compound & case & theory & remark & energy of the saddle point relative to the starting site, without zero-point energy [eV] \\
\hline
inward diffusion of H at the N-terminated ε-TaN(10-11) surface & 1.2 H atoms/nm², from its most stable site up to 2.15 Å deep to that 2.15 to 4.3 Å deep & RPBE on rescaled rev-vdW-DF2 geometries & not checked against measurements; the saddle leads to a state with a displaced host atom; not the effective barrier, as the route passes a lower minimum that would trap the atom & 1.10 \\